Calculations on tetragonal Mn4WSiB2 (I4/mcm) with r2SCAN meta-GGA (remark: the magnetic order is undecided) yield a magnetic moment of 0.00 μB/atom.
Calculations on tetragonal LiAlB4H16 (P-4) with r2SCAN+rVV10 yield a volume of 7.8 Å³/atom.
Calculations on Li5Sr4Mn2N8 (C2) with r2SCAN meta-GGA yield a density of 4.20 g/cm³, an energy above competing phases of 25 meV/atom and a cohesive energy of 3.92 eV/atom.
Calculations on orthorhombic Nb3Ba2NaO10 (Amm2) with HSE06 hybrid DFT yield a computed least direct gap of 3.07 eV.